* hexagonal La₂O₃, Co(La) center, net spin 3 μB at charge -1 and 2 μB at charge -2, in a metastable form at charge -2: r2SCAN (remark: it has rearranged away from the named sites; such values missed their lab check) energy released on relaxing charge state -1 from the equilibrium geometry of charge state -2 to its own 1.45 eV
* the aqueous cleavage of the Ti-O bond of Ti(OH)3-OTi(OH)3 (a cluster model of TiO2) by HF2⁻ with NH4⁺, 3 further explicit waters, etchant at 1 mol/L, its parts already together, an alternative to the lowest path found, a path on which the metal first binds the new group: PBE0-D3(BJ)/SMD//B3LYP-D4 (remark: this method missed its lab check; the metal has fewer neighbors than in many solids, so may react far more easily than its film; the metal may hold too few waters; ωB97M-V's barriers on metals are below measured ones; forms with a further bridge, which can be much lower, were left out) Gibbs energy of activation at 25 °C taken as the largest increase from the reactants or any preceding minimum 55.6 kJ/mol
* pristine Mo(110), Cl atom (bonded to W) of intact adsorbed WOCl4, coverage 0.89 per nm²: PBEsol ΔSCF on r2SCAN+rVV10 geometries (remark: not checked against measurements; partly dissociated, with a bond stretched by over 18%; at best metastable, as a reacted form is lower; a charge-transfer final state, so the main line may lie higher) Cl 2p3/2 binding energy shift relative to Cl bonded to W in gas-phase WOCl₄ (work function of the adsorbate-free surface added) -3.44 eV
* orthorhombic antipolar Hf₀.₅Zr₀.₅O₂ (space group No. 61, Pbca) containing gallium on 12.5% of its cation sites and charge-balancing oxygen vacancies on 3.12% of its O sites, clamped to the polar phase's (001) plane at 0% biaxial strain, in its own lowest orientation, one quasi-random Hf14Zr14Ga4O62 cell: LDA (remark: not checked against measurements) energy above the polar Pca2_1 film 16.8 meV per formula unit